Co (cobalt metal) (space group No. 194), step running along [12̄10] that results from misorientation towards (101̄0) on the (101̄1) surface, monolayer-high step on the unreconstructed (202̄1) vicinal surface, 8.0 Å wide terraces with closely spaced top two planes, PBEsol minimum-energy edge termination with 8-fold coordinated Co as its least coordinated atom | LDA on rescaled PBEsol geometries (remark: the same calculation in r2SCAN+rVV10 missed its lab check; depends on the convention for the terraces' area, here their perpendicular projection) | step formation energy E_step per unit cell along the step: 122 meV | step line energy: 50.2 meV/Å
glassy InGaZnO₄, O atom (bonded to 1 In and 3 Zn; 2.79 Å from the defect) at an O vacancy holding two H (charge 0; as one H on metal and a hydroxyl; the missing O was bonded to 3 In; nearest metals In at 2.0 Å, In at 2.2 Å, In at 2.3 Å, Zn at 3.0 Å and In at 3.2 Å) | HSE06 on r2SCAN geometries (remark: such values missed their lab check; a learned potential made the glass; includes a lasting rearrangement of the glass) | C_Q (e²qQ/h) of ¹⁷O: -0.92 MHz
Ge (Fd-3m) with Be on 0.781% of the Ge sites (3.4×10²⁰ cm⁻³), periodic array of neutral dopants, at the undoped r2SCAN lattice | r²SCAN | mean linear strain ε_lin if the fixed-cell constraint were released: -0.130 % | dopant lattice expansion coefficient β = (Δa/a)/N: -3.80 Å^3
W(110) with 3.5×10¹⁴ cm⁻² Br adsorbed on the terrace, etch step *WBr4 + *Br → WBr5(g) (the W is an adatom, and takes Br from the terrace), lateral cell area of 1.13 nm² | r2SCAN+rVV10 (remark: other bonds change too; the open-shell product is less sure) | ZPE correction to the reaction energy toward the non-interacting products: -0.02 eV
a free-standing (010) film of 6 cation layers cut from polar orthorhombic (Pca21) HfO2, polar axis c, 2×1 cell, bare, doped with 1 Al for Hf and 1 interstitial H per 53 Å² cell, dopants in the outermost cation layer at the face with the higher vacuum level before doping | r2SCAN on r2SCAN+rVV10 geometries (remark: not checked against measurements) | Al solution energy with α-Al2O3 and H₂O as reactants and monoclinic HfO₂ as product: -1.076 eV per Al | Δ(ΔE_vac) on doping (higher minus lower vacuum-level face of the undoped film): -0.95 eV
second transition state for aqueous F⁻ cleaving the Si-Si bond of the Si model cluster Si(OH)₃-SiF₃, 3 further explicit waters, etchant at 1 mol/L, associative path; at this point: Si-Si breaks | ωB97M-V/SMD//B3LYP-D4 | Wiberg index of the scissile Si–Si bond to the leaving group: 0.37 | IAO charge on the central Si atom: 1.82 e | leaving Si atom charge (IAO): 1.16 e
amorphous In-Ga-Zn oxide (In:Ga:Zn = 1:2:1), O vacancy holding one H (charge 0; as H on metal; the missing O was bonded to 2 In and 1 Ga; nearest metals Ga at 2.0 Å, In at 2.1 Å, In at 2.2 Å, In at 3.2 Å and Zn at 3.3 Å) | LAK on r2SCAN geometries (remark: not checked against measurements; a learned potential made the glass; it may ionize in a larger cell; this form is never the stable one in HSE06) | rms EPR linewidth ΔB_rms (whole pattern, In, Ga and H hyperfine structure): 394.2 mT | standard deviation of the full EPR spectrum due to In, Ga and H hyperfine splittings excluding the largest-contributing nucleus: 104.4 mT | participation ratio (PR) of the spin density as a fraction of a roughly 170-atom cell: 0.046
cubic yttrium sesquioxide (space group No. 206), Pd at an interstitial site, in the lowest-lying minimum on its diffusion path | HSE (remark: the supercell may bias an open shell's anisotropy; not checked against measurements) | lowest principal value of the force dipole tensor at defect charge q = +2, Fermi level at the top of the valence band (positive when it dilates the crystal): 8.7 eV | elastic dipole tensor, middle principal component, q = +2, EF at VBM, positive if the defect expands the lattice: 8.7 eV | largest principal value of the elastic dipole tensor in charge state +2 with the Fermi level at the VBM (positive for lattice expansion): 10.5 eV
rhombohedral aluminium trifluoride, K on the Al site | HSE (remark: this charge state isn't settled) | nearest-neighbour distance dNN of K (neighbour: F), charge +4: 2.41 angstrom | off-center displacement of K (charge state +4): 2.47 angstrom | nearest-neighbour distance dNN of K (neighbour: F), charge +1: 2.22 angstrom | off-center displacement of K (charge state +1): 1.06 angstrom | nearest-neighbour distance dNN of K (neighbour: F), charge 0: 2.27 angstrom | off-center displacement of K (charge state 0): 0.25 angstrom
baddeleyite (zirconium(IV) oxide), Hf on the Zr site complexed with Si on the Zr site, charge 0, C1 symmetry, local vibrational mode: the highest of 3, mainly a stretch of O-Si | r²SCAN (remark: its lab check passed, but had no case like this; the structure may be metastable in r2SCAN) | Δω_harm (²⁸Si→³⁰Si at defect Si): -9.0 1/cm | harmonic wavenumber shift Δν for ¹⁸O-for-¹⁶O substitution at one oxygen atom 1.64 Å from the defect's silicon: -26.3 1/cm
Ni_i in amorphous LaAlO₃, defect charge -1, EF at mid-gap, mean over cells (lowest-energy site in each) | r2SCAN+rVV10 on r2SCAN geometries (remark: not checked against measurements; a learned potential made the glass; charge or spin leaves the guest in some cells) | dissolution energy relative to bulk Ni: 3.42 eV | solution energy relative to an isolated Ni atom: -1.43 eV
Si (elemental silicon), Zn at a substitutional site complexed with Li at an interstitial site, charge 0, spin 1/2, about C1 symmetry, nucleus: Si with 4 Si at 2.36 to 2.37 Å, 7.69 Å from the atom with the most spin | HSE (remark: probably depends on the cell's size; the isotropic part lacks core polarization) | ²⁹Si Fermi contact term: -7.54 MHz | ²⁹Si dipolar hyperfine coupling T (A∥ = a_iso + 2T): -3.49 MHz
4H-carborundum (space group No. 186), Sc on the Si site complexed with vanadium on the Si site, kk configuration on Si sites, total magnetic moment 1 μ_B for q = -1 and 2 μ_B for q = -2 | HSE (remark: the pair isn't bound at some charges; such values missed their lab check) | 0 K emission peak width (FWHM) for capture of a VBM hole by the -2 charge state: 0.43 eV
Zr(cyclo[C(CH2)CHCHCHCH]) adsorbed on Al-terminated D023-ZrAl3(110) | optB88-vdW//rev-vdW-DF2 (remark: the same calculation in rev-vdW-DF2 missed its lab check) | energy of formation from Zr(s), CH₄(g) and H₂(g): 4.42 eV
alpha-aluminum(III) oxide, N on the O site complexed with Zn on the Al site, charge -1, spin 1/2, about C1 symmetry, nucleus: Al with 1 N at 1.86 Å and 5 O at 1.86 to 2.01 Å, 1.86 Å from the atom with the most spin | DD-PBE0 on HSE06 geometries (remark: the isotropic part lacks core polarization) | a_iso(²⁷Al): -33.6 MHz | ²⁷Al anisotropic hyperfine constant b (A∥ = a + 2b): 0.74 MHz
wurtzite GaN (space group P63mc), Cr on Ga's site, charge -1, spin 2, about C3v symmetry, nucleus: Ga with 4 N at 1.89 to 1.96 Å, 3.2 Å from the atom with the most spin, mean of 6 alike | PBEsol on HSE06 geometries | ⁶⁹Ga quadrupolar coupling constant CQ: -12.6 MHz | net spin within the atom's Voronoi cell: 0.022 electrons
hydroxylated (101) face of α-cristobalite SiO₂ with 4.9 OH nm⁻² present as single silanols, band of the umbrella of CH3 bonded to N (6 modes per cell) at the reacting site before the step O-Mo(NMe2)3* → O-MoH(NMe2)2* + MeN=CH2 (earlier: Mo(NMe2)4 binds at O-H and loses NMe2 as HNMe2), lateral cell size 1.6 nm² | GGA-PBEsol (remark: not checked against measurements; rough, from few k-points) | sum of the two in-plane components of the infrared intensity per cell: 23 km/mol
In-Zn-O in the amorphous phase (In:Zn at. ratio 1:1), O atom (bonded to 3 In and 1 Zn; 3.63 Å from the defect) at an O vacancy (charge +2; the missing O was bonded to 3 In and 1 Zn; nearest metals In at 2.0 Å, Zn at 2.2 Å, In at 2.4 Å, In at 2.5 Å and In at 3.5 Å) | r²SCAN (remark: not checked against measurements; a learned potential made the glass; without the cell's charged background, about 0.2 eV higher per unit of positive charge; with the core hole its sign may differ) | initial-state O 1s core-level binding energy shift relative to the O average in the defect-free film: 0.78 eV | defect-induced initial-state shift in the O 1s binding energy of the same atom: 0.42 eV
CH₃CH₂I* → CH₂CH₂I* + H* on Ru(0001) precovered with 2.0 CH₂CHCHCH₂/nm², simulation cell of 1.02 nm² in the surface plane | RPBE//rev-vdW-DF2 (remark: an adsorbed state may be short-lived; the saddle is mainly another motion than the bond's breaking; further bonds break past the saddle; the top lies below the separated reactants or products) | ETS − E(separately adsorbed products): -0.29 eV
Si at the Σ9 (114)[11̄0] symmetric tilt boundary in face-centred cubic Ir, occupying Ir lattice sites, 0.8 solutes per nm² | PBEsol + SOC + Landauer transport (remark: the same calculation in r2SCAN missed its lab check on pure metals' clean boundaries; a lower structure may exist; may not be converged) | added area-specific resistance vs. the undoped boundary: 0.026 fΩ m² | ASR (area-specific resistance): 0.610 fΩ m² | mean electron reflection probability: 54.3 % | specific Landauer conductance (per unit area): 0.8890 ×10¹⁵ S/m²
cubic BN (F-43m) with O on 6.25% of the N sites (5.3×10²¹ cm⁻³), periodic array of neutral dopants, at the undoped r2SCAN lattice, no spin-orbit coupling | r²SCAN (remark: not checked against measurements) | calculated band gap Eg of the undoped host: 4.990 eV
alpha-quartz GeO2 (space group P3121), Y on Ge's site, charge +2, spin 3/2, about C1 symmetry, nucleus: O with 1 Ge at 1.79 Å, with the most spin | DD-PBE0 on HSE06 geometries (remark: a lower, rearranged state exists; a state with opposed spins is lower; the ground state is unsure) | a_iso(¹⁷O): -16.3 MHz | anisotropic part b of the ¹⁷O hyperfine interaction (A∥ = a_iso + 2b): -45.7 MHz | oxygen-17 quadrupole coupling constant (QCC): -14.9 MHz | net spin within the atom's Voronoi cell: 0.997 electrons
Ti2CN (space group I41/amd), B trapped at a vacancy of C, B next to 6 Ti, including the vacancy's formation, B taken from B2H6 with release of H2, removed C referred to the pure element | r2SCAN+rVV10 on rescaled r2SCAN geometries (remark: not checked against measurements) | energy of solution ΔE_sol (ZPE not included): 1.07 eV | energy of solution corrected for zero-point vibrations using r2SCAN frequencies: 0.75 eV
ferroelectric orthorhombic hafnium(IV) oxide, C on the O site complexed with Sr on the Hf site, charge -1, at a 3-fold site of O, C1 symmetry, local vibrational mode: the 2nd highest of 2, an asymmetric Hf-C-Hf stretch | r²SCAN (remark: may lie within the host's longitudinal optical band) | proportion of the vibrational mode's kinetic energy localised on the carbon of the defect: 0.52 | mode kinetic energy fraction on the larger contributor of 2 nearby O atoms: 0.09 | fraction of the mode's kinetic energy on one O atom 1.47 Å from the defect C atom: 0.09 | fraction of the mode's kinetic energy on a nearby O atom (smaller contribution of 2 such atoms): 0.06